First-principles data

Formula	System	Functional	Remark	Result
α-cristobalite SiO2(101) with a single-silanol density of 4.9 nm⁻²	reaction O-H* + AlH3(NMe3) → O-AlH2(NMe3)* + H2 (first ligand exchange), 1.63 nm² supercell	HSE06-D3(BJ)//r2SCAN+rVV10 with a CCSD(T) cluster correction	not checked against measurements	adsorption energy before reaction (negative if bound) -0.77 eV; reaction energy (from the separated reactants to the separated products) -2.08 eV; reaction energy (from the separated reactants to the adsorbed products, before desorption) -2.16 eV; desorption energy of the gaseous product 0.07 eV
MgCl2(10-14)	ligand transfer Cl* + HI → I* + HCl, which hands I to a top Mg atom (originally bonded to 5 Cl), 1.56 nm² cell	RPBE//r2SCAN+rVV10	not checked against measurements	adsorption energy before reaction (negative if bound) 0.03 eV; reaction energy (from the separated reactants to the separated products) 0.24 eV; reaction energy (from the separated reactants to the adsorbed products, before desorption) 0.67 eV
F-terminated Si(100)-(2×1) (one F per dimer atom)	etch step (*Si)2SiF2 + Cl2(g) → (*Si)SiClF2 + *SiCl (Cl2 breaking the Si-Si back bond; once the site has reacted with 1 F2), 1.18 nm² surface cell	HSE06-D3(BJ)//r2SCAN+rVV10 with a ωB97M-V cluster correction	not checked against measurements	adsorption energy before reaction (negative if bound) -0.22 eV
InF3(01-12)	ligand transfer F* + B(CH3)3 → CH3* + BF(CH3)2, which hands CH3 to a top In atom (originally bonded to 6 F), 1.17 nm² cell	r2SCAN+rVV10	not checked against measurements	adsorption energy before reaction (negative if bound) -0.43 eV; reaction energy (from the separated reactants to the separated products) 0.05 eV; reaction energy (from the separated reactants to the adsorbed products, before desorption) -0.73 eV; desorption energy of the gaseous product 0.78 eV